Crystal	System	Method	Remark	Result
Al-doped ferroelectric ZrO2 (Pca21, 6.25% cation substitution, 1.56% of O sites vacant for charge compensation) with dopants filling adjacent (001) cation planes one after another	stress-free, Zr30Al2O63 cell, uniform polarization reversal with the polar and spacer layers swapping roles	HSE06 on r2SCAN+rVV10 geometries	not checked against measurements	energy barrier to polarisation reversal, ΔEb 31.7 meV per formula unit
polar orthorhombic (space group No. 29) Hf0.5Zr0.5O2 with Si on 3.12% of cation sites and uncompensated V_O on 3.12% of the O sublattice	stress-free, one quasi-random Zr16Hf15SiO62 cell, uniform polarization reversal through the tetragonal structure	DFT-PBEsol	not checked against measurements	energy barrier to polarisation reversal, ΔEb 39.4 meV per formula unit; ΔE between final and initial polarization states, E_final − E_initial, with dopants kept on their original sites 17.4 meV per formula unit; spontaneous polarisation along c, taken as half the switched charge 52.5 μC/cm²